crystal, space group, theory, result
CsAgS4, No. 19, r2SCAN+rVV10, calculated electronic band gap 2.18 eV
C2H6N2S, No. 2, r2SCAN+rVV10, H–N nearest-neighbor distance 1.02 Å; C–H nearest-neighbor distance 1.09 Å; C–N nearest-neighbor distance 1.33 Å; C–S nearest-neighbor distance 1.72 Å